Calculated properties

Crystal	Space group	System	Method	Formation energy [eV/atom]
Al1 Ge1 Sr1	P-6m2	-	r2SCAN+rVV10	-0.6
La3 Ru1 Sn2	Pnma	-	r²SCAN	-0.7
FeB-type LaCu	-	no spin	r²SCAN	-0.2
SrBe(PO4)F	Cc	-	r2SCAN+rVV10	-3.2
Al15 As8 Bi8 Mo1	C2	-	r2SCAN+rVV10	-0.2
Au1 Ce1 Rh2	P4/mmm	-	r²SCAN	-0.7
Hg1 O14 P2 Sr2 Te2 Zn2	P2$_1$/c	-	r2SCAN+rVV10	-2.1
Sb2 Sc5	C2/c	-	r2SCAN+rVV10	-0.7
Sr3Ga2O6	P21	-	r²SCAN	-2.6
CuBSeS	I212121	-	r²SCAN	-0.3
Sc3AgGa2	P-3m1	-	r²SCAN	-0.5
NdPdCd	P-62m	-	r²SCAN	-0.7
Rh2 W1 Zn1	P4/mmm	-	r²SCAN	-0.3
Ba1 Gd2 O10 Si3	P2$_1$/m	-	r²SCAN	-3.4
B2 Fe5 Si1	I4/mcm	-	revTPSS	-0.4
La2 Mg5 Zn12	R-3m	-	r2SCAN+rVV10	-0.2